First-principles data

The etch step *CoCl2 + *Cl → CoCl3(g) (the Co is an adatom, and takes Cl from the terrace) on Co(0001) bearing 7.1 terrace Cl per nm² (0.84 nm^2 surface supercell) was studied in r2SCAN+rVV10, where its r(Co-Cl) at the TS, bond formed equals 3.13 Å, its length of the shortest of 3 scissile Co-Cl bonds in the transition-state geometry equals 2.25 Å, its Co–Cl separation at the saddle point (longest of 3 bonds broken in the reaction) equals 2.42 Å and its lower bound on the imaginary frequency of the first-order saddle point equals 51 cm^-1.